We ran r2SCAN+rVV10 on BiBrI2 [Immm] and found that its crystallographic density Dx is 5.63 g/cm³, its energy relative to competing phases is 45 meV per atom and its atomization energy per atom is 2.30 eV atom⁻¹.